DFT results

r²SCAN run on YHfIn2 (P4/mmm) finished: formation energy = -0.31 eV atom⁻¹